Simulation summary

Formula; Space group; System; Theory; Remark; me* [m_e]; observed
thortveitite-type Co₂As₂O₇; -; -; r2SCAN; doubtful; 7.99; -
Ga₄TeSe₂S; Pm, monoclinic; -; r2SCAN; -; 0.26; -
Ga₂SeS; R3m, rhombohedral; freestanding sheet, 2 layers thick; r²SCAN+D3(BJ); -; 0.43; -
Sb₆S₂Te₇; C2/m, monoclinic; -; r2SCAN; doubtful: the gap is so narrow that the bands may be inverted; 0.19; -
AlAgO₂; P6₃/mmc, hexagonal; -; PBEsol; -; 0.50; -
NiPt₃O₈; R3̄m, rhombohedral; freestanding sheet, 2 layers thick; rVV10; -; 2.71; -
rhombohedral TiBaO₃; -; -; r2SCAN; -; 1.29; TiBaO3 (P4mm): electron mass = 6.5 m_e
SiBiTe₃; R3̄, rhombohedral; freestanding sheet, 3 layers thick; rVV10; -; 0.10; -
MnC₂O₆; R3̄, rhombohedral; freestanding sheet, layer count 1; rVV10; -; 1.23; -
Bi₃Sb₃S₄Te₅; P1, triclinic; -; rVV10; -; 0.15; -
CsAsF₄; C2, monoclinic; -; BLYP; -; 1.41; -
SnGe₃O₆; R3, rhombohedral; -; r²SCAN+rVV10; -; 1.34; -